First-principles data

## Br2FKSn (P2_1/m), 2D sheet, thickness 1 layer
r²SCAN+D3(BJ) results
electron affinity (EA): 2.51 eV

## hafnium zirconium titanium nitride (Hf2Zr4TiN7) (Cm)
DFT (r2SCAN) results
DOS near EF (about ±0.4 eV): 0.334 states/eV per atom

## AsGa6P5 (P31m), (10-10) face, slab thickness = 5.8 Å
SOGGA results
computed minimum direct energy gap: 1.390 eV

## ZrS2 (P63mc), As substituting for S (site 1 of 2), 1 in 16
TASK results
remark: doubtful
total magnetization of the cell: 0.999 μB

## As2C2HfTa3 (P3m1), (11-20) face, slab thickness = 5.0 Å
DFT (PBEsol) results
WF: 4.22 eV

## francium copper sulfide (FrCu3S2) (P-3m1), neutral antisite sulfur on the copper sublattice, 36-atom supercell, referenced to the pure elements
DFT (PBEsol) results
formation energy E_f: 1.13 eV

## In2Se (P63/mmc), (0001) surface, 11.3 Å film
r²SCAN+SOC results
WF: 3.58 eV

## NaCl-type neptunium monosulfide
PBEsol+D4 results
volume: 19.3 Å3/atom

## As2Ga3N2Y (Pmm2)
PET-MAD-S 1.6 (machine-learned potential) results
volume: 17.8 Å3/atom

## Br2K4O (I4/mmm), substitutional sulfur on the bromine site, 1 in every 10 substituted
r²SCAN+D3(BJ) results
total magnetization of the cell: 1 μB
maximum local spin moment: 0.209 μB

## Cd2HgSe2Te (Cm)
DFT (PBEsol) results
heat of formation: -0.39 eV atom⁻¹

## Li3TaO4 (C2/m), neutral O vacancy (next to 5 Li and 1 Ta), 48-atom cell, from the pure elements
r²SCAN+D3(BJ)-ATM results
formation energy E_f: 6.31 eV

## θ-Al2O3 (C2/m), Cr substituting for Al (6-fold site), 1 in 12
hybrid DFT (HSE06) results
remark: doubtful: differences from other cells or methods may come from unequal k-meshes, smearings or other settings
maximum local spin moment: 2.595 μB

## BiCsK3O12Ta3 (R-3m)
MACE-MPA-0 (machine-learned potential) results
remark: doubtful: the cell and its end members may not have kept one structure
ΔH_mix relative to K4Ta3BiO12 (Im-3m) and Cs4Ta3BiO12 (Im-3m): 7.182 meV atom⁻¹

## lead fluoride (PbF3) (Fm-3m), (001) face, slab thickness = 4.5 Å
hybrid DFT (HSE06) results
computed bandgap energy: 4.52 eV

## Ta2CN (P-3m1)
SCAN results
DOS near EF (about ±0.4 eV): 0.418 states/eV per atom

## B2La5N4O2 (P-1), neutral oxygen-site vacancy, 26-site supercell
DFT (PBEsol) results
remark: doubtful: it relaxed to a cell whose proportions differ from the given one's by over 8%
DOS near EF (about ±0.4 eV): 0.323 states/eV per atom

## Ba2Ca2SbBiS (I4mm)
r²SCAN+SOC results
heat of formation: -1.59 eV atom⁻¹

## NbW2Mo4 intermetallic (Fmmm), (110) face, slab thickness = 5.1 Å
hybrid DFT (HSE06) results
DOS near EF (about ±0.2 eV): 0.736 states/eV per atom

## calcium nickel oxide (CaNi2O5) (Pmmn), substitutional platinum on the nickel site, 1 in every 8 substituted
hybrid DFT (HSE06) results
substitution energy: 2.52 eV

## RhPt2Bi4 intermetallic (C2/m)
DFT (PBEsol) results
DOS near EF (about ±0.4 eV): 0.495 states/eV per atom

## Ta5Au intermetallic (Cmmm)
hybrid DFT (HSE06) results
DOS near EF (about ±0.4 eV): 0.691 states/eV per atom

## ordered Zr0.5Ti0.5Pd (P4/mmm), (110) face, slab thickness = 10.8 Å
DFT (LDA) results
remark: doubtful: it includes the strain energy of another functional's geometry
E_surf: 1.97 J m⁻²

## ordered Sn0.25Ge0.1875Si0.5625 (Pm), substitutional aluminum on the tin site (next to 2 Si and 2 Sn), 1 in every 8 substituted
PET-OMat-S (machine-learned potential) results
substitution energy: -0.05 eV

## BrF6HgP (P1), 2D sheet, thickness 1 layer
HSE06+D3 results
remark: doubtful
orientationally averaged effective hole mass (harmonic average): 0.846 m0

## manganese silver indium selenide (MnAgIn2Se4) (I-42m)
vdW-DF2 results
magnetic moment per atom: 0.53 Bohr magnetons per atom

## titanium vanadium oxide (TiVO4) (C222_1), (110) face, slab thickness = 13.8 Å
HSEsol results
E_vac − E_VBM: 5.95 eV

## HfRhGe (P-62m), (10-10) surface, 5.7 Å film
hybrid DFT (HSE06) results
DOS near EF (about ±0.2 eV): 0.424 states/eV per atom

## hafnium tantalum carbide (Hf3Ta4C7) (R-3m), substitutional boron on the carbon site (site 4 of 4), dopant: B, 4.76%
DFT (r2SCAN) results
DOS near EF (about ±0.4 eV): 0.230 states/eV per atom

## BiGe2Ti5 (Fmmm), substitutional arsenic on the germanium site, 1 in every 8 substituted
DFT (r2SCAN) results
DOS near EF (about ±0.4 eV): 0.923 states/eV per atom

## C2Co3O10Se2 (C2/m)
DFT (r2SCAN) results
maximum local spin moment: 2.650 μB

## ZrNi4Ga (F-43m), neutral Zr vacancy, 24-atom cell
r²SCAN+SOC results
DOS near EF (about ±0.4 eV): 0.764 states/eV per atom